Crystal, Space group, System, Method, Result
Al5PAs4, R3m, lattice fixed to that of Ga5PAs4, DFT-r2SCAN, mean nearest-neighbour (NN) spacing 2.424 Å; mean Al-site bond distance (CN = 4) 2.435 Å
NiPt2Ag3Bi6, R-3, -, mBEEF, volume per atom 23.4 Å^3/atom
LaRuCoB2, I-4m2, -, DFT (LDA), volume per atom 13.9 Å^3/atom
Sr8RuIr3, Pm-3m, -, PET-OMat-S (machine-learned potential), B0 35 GPa